Computed values

## ordered GaSb0.125P0.875 [F-43m]
r2SCAN meta-GGA results
compression modulus: 81 GPa

## AlSc2(11-24) [P6_3/mmc]
r2SCAN meta-GGA results
WF: 3.69 eV

## BeO [F-43m]
HSE06 hybrid DFT results
calculated minimum vertical gap between the valence and conduction bands: 9.52 eV
measured: BeO (P63mc): band gap 10.4 eV

## CuIn3Sb2Te2 [P-4m2]
r2SCAN+rVV10 results
lattice contribution to the thermal conductivity along a at room temperature (Boltzmann transport, r2SCAN functional): 7.55 W/m·K
phonon thermal conductivity along b at room temperature from r²SCAN Boltzmann transport calculations: 7.55 W/m·K
κL,c(300 K) from DFT (r2SCAN) + phonon BTE: 5.83 W/m·K
phonon mean free path at which the normalized cumulative κL reaches 0.5 (BTE with r2SCAN, T = 300 K): 114.6 nm
κL (avg., isotopically pure, 300 K, r2SCAN-BTE): 7.03 W/m·K
Γ_4ph/Γ_total of heat-carrying phonons at room temperature (r2SCAN, BTE): 19.8 %

## NbMg2N3 [C2/c]
r2SCAN meta-GGA results
electronic dielectric permittivity εel (r2SCAN meta-GGA): 6.04

## Sn2CaP2(0001) [P6_3/mmc]
r2SCAN+rVV10 results
γ_surf: 0.09 J/m^2

## ordered ZnSiSb0.5As1.5 [C2]
AMSET without the carriers' screening of phonons (r2SCAN's bands fitted to HSE06's, with spin-orbit coupling) results
AMSET electron drift mobility at room temperature: 1754 cm²/(V s)
peak n-type thermoelectric power factor S²σ at room temperature from AMSET: 11.9 μW/(cm K²)
AMSET thermopower at n = 10¹⁹ cm⁻³ and T = 300 K: -126 μV/K
ZT at optimal n-type doping (T = 300 K, assumed κL): 0.27
electron mobility μe at room temperature along the second-highest-mobility axis (AMSET): 1925 cm²/(V s)
Fröhlich scattering rate for electrons in the pristine material at room temperature: 5.1 per ps

## CuMg2 [Fddd]
r2SCAN meta-GGA results
magnetic moment per atom: 0.00 μB per atom